DFT results

At the DFT (PBE) level, SrRu2B2 in I4/mmm shows a density of 6.09 g cm⁻³, an energy above the lowest-energy combination of other phases of -8 meV/atom, a cohesive energy of the solid of 5.85 eV atom⁻¹ and a total DOS at the Fermi energy of 0.47 per eV per atom. At the r2SCAN meta-GGA level, PaScC2 in I41/amd shows a density of 8.27 g cm⁻³, an energy above the lowest-energy combination of other phases of -32 meV/atom, a cohesive energy of the solid of 7.02 eV atom⁻¹ and a total DOS at the Fermi energy of 0.16 per eV per atom.